Computed values

With DFT-HSE06, we obtain for orthorhombic NaInSnO₄ (No. 62) a volume of 12 Å³ per atom. With r2SCAN+rVV10, we obtain for monoclinic Ni₂N₃O₃F₇ (No. 8) a largest atomic moment of 1.67 μB, a magnetisation of 0.00 T and a lead of parallel spins over the best other order of -88 meV per magnetic atom. With DFT-PBEsol, we obtain for rhombohedral ScTi₄Co₃Pd₁₂ (No. 160) (remark: the magnetic order is undecided) a largest atomic moment of 1.11 μB, a magnetisation of 0.12 T, a size of the spin polarisation at Fermi level of 78 % and a lead of parallel spins over the best other order of 3 meV per magnetic atom. With DFT-r2SCAN, we obtain for hexagonal AlO(NO₃) (No. 169) a formation energy of -1.4 eV per atom.